Within ωB97M-V//PBE0-D3(BJ), the gas-phase reaction AlCl2(NMe2) → AlHCl2 + MeN=CH2 (remark: not checked against measurements; the saddle lies below the separated products) is found to have an activation enthalpy at 298 K (one step) of 164.9 kJ/mol, a Gibbs energy of activation at 298 K and 1 bar (one step) of 164 kJ/mol, a Gibbs energy of activation at 500 K and 1 bar (one step) of 163 kJ/mol and a Gibbs energy of activation at 700 K and 1 bar (one step) of 163 kJ/mol.

silicon (space group Fd-3m) substitutionally doped with gallium to 3.9×10²⁰ atoms/cm³ (0.781 atomic percent) (periodic array of neutral dopants, at the undoped r2SCAN lattice, no spin-orbit coupling) was studied in r2SCAN meta-GGA (remark: the same calculation in HSE06 missed its lab check), where its optical effective mass of the holes equals 0.355 m_e and its unscreened plasma energy equals 1.23 eV.

EtSH adsorbed on bare CoSi2(111), ending in a Si-Co-Si trilayer (coverage 0.91 per nm², intact) was studied in r2SCAN+rVV10 (remark: not checked against measurements), where its adsorption energy (negative if bound) equals -1.19 eV.

Within r2SCAN+rVV10, wurtzite GaN with In on 8.33% of the cation sites ((0001) film at -1% biaxial strain, one quasi-random Ga44In4N48 cell, single domain) (remark: not checked against measurements) is found to have a piezoelectric constant e33 of 0.73 C/m², a piezoelectric constant e31 of -0.56 C/m², a piezoelectric constant e15 of -0.38 C/m² and a piezoelectric constant e31,f of a clamped film of -0.75 C/m².

Within rev-vdW-DF2, the reaction Ni(CH2CHCH2)(CH2CCH2)* → Ni(CH2CHCH2)* + CH2CCH2* on Ni-terminated δ-Ni2Si(100) (axes b < a < c) is found to have a Ni-C distance in the transition state (breaking bond) of 2.19 Å, a magnitude of the transition state's imaginary frequency (rigid slab) of 88 cm-1, a net Bader charge on the adsorbate in the transition state of -0.73 e and a zero-point correction to the forward barrier of -0.06 eV.

Within ωB97M-V on a saddle from the learned potential OrbMol-v2, the bimolecular gas-phase exchange MoOF4 + BH3 → MoH(O)F3 + BH2F (remark: not checked against measurements; DFT didn't confirm this saddle) is found to have a transition-state electronic energy relative to the separated reactants (singlet path, step 2 of 2) of -57.3 kJ/mol.

Within DLPNO-CCSD(T)/CBS//B3LYP-D4 plus ωB97M-V/SMD solvation, Si–Si oxidation by HO2⁻(aq) in silicon modeled as the Si(SiH3)F2-SiH3 cluster (3 further explicit waters, etchant at 1 mol/L, multistep oxidation) (remark: this method missed its lab check) is found to have a Gibbs energy of the fourth transition state relative to the separated reactants (Si-O forms, Si-Si breaks, O-O breaks and H transfer, 25 °C) of -23.3 kJ/mol and a Gibbs energy of the product complex relative to the separated reactants (25 °C) of -600.2 kJ/mol.

Within rev-vdW-DF2, SiBr2N(CH3)2 on Si-terminated Mo3Si(110) is found to have a shortest bond from adsorbate N to surface Si of 1.98 Å, a shortest bond from adsorbate Si to surface Mo of 2.49 Å, a shortest bond from adsorbate Si to surface Si of 2.65 Å, a shortest bond from adsorbate Br to surface Mo of 2.85 Å, a longest C-N bond length within the adsorbate of 1.49 Å and a N-Si bond length within the adsorbate of 1.91 Å.

Within r2SCAN+SOC, orthorhombic PtLi2H2 (Immm, No. 71) (r2SCAN structure, axes a < b < c) is found to have a mean Fermi velocity of 10.3 ×10⁵ m/s.

Within RPBE on r2SCAN+rVV10 geometries, an orthorhombic (Pca2_1) Hf0.5Zr0.5O2(111) ferroelectric capacitor with Ru(0001) electrodes at zero bias (6 cation planes thick, ordered alloy, hcp Ru strained to fit the film, abrupt single-domain model, polarization counted from cubic fluorite, with 1/2 N added for each outermost cation at its top interface) (remark: not checked against measurements) is found to have a difference between the polarities in the two interfaces' mean electron barrier (polarized up minus down) of -0.05 eV and an energy difference between the polarities (polarized up minus down) of -0.37 J/m².

the reaction Ti(N(CH3)2)(NH3)(Cp)* → Ti(NH3)(Cp)* + N(CH3)2* on N/Ti-terminated TiN(100) was studied in optB88-vdW//rev-vdW-DF2 (remark: the same calculation in rev-vdW-DF2 missed its lab check; a lower path, on which other bonds change too, may exist), where its activation barrier from the adsorbed reactant equals 1.38 eV.

The reaction Si2H6(g) → SiH3* + SiH3* (dissociative adsorption) at the two atoms of one dimer (bare Si and bare Si) on otherwise H-covered Si(001)-2×1, with one As atom in the nearest like top site that isn't bonded to the site (no H on As, 2.36 nm² cell) was studied in r2SCAN+rVV10 (remark: this method missed its lab check on barriers), where its activation barrier (from the adsorbed state) equals 0.53 eV, its transition-state energy (relative to the separated reactants) equals 0.05 eV, its reverse barrier equals 2.75 eV and its overall barrier (largest rise from any state to a later one) equals 0.53 eV.